Computed values

| Compound | Case | Method | Remark | Log10 of the equilibrium fractional coverage by the intact molecule, ignoring reactions (250 °C) |
|---|---|---|---|---|
| a-SiO2 with a surface OH coverage of 4.1 per nm² | methanethiol adsorbed, 1.45 nm² periodic slab, gas held at 10 Pa | transition-state theory on HSE06-D3(BJ)//r²SCAN+rVV10 | not checked against measurements; one patch of a glass that a learned potential made; the slab has a lower form | -4.8 |